[r2SCAN+rVV10] bare monoclinic HfO2(001), F atom (bonded to Hf of the surface) of reacted F2 (split into 2 × F (on Hf)), coverage 0.95 per nm² (remark: the surface is metastable, as it has a lower form; other products may be lower): F–Hf(surf) bond length = 1.94 angstrom, height above the topmost non-hydrogen atom of the adsorbate-free surface = 0.2 angstrom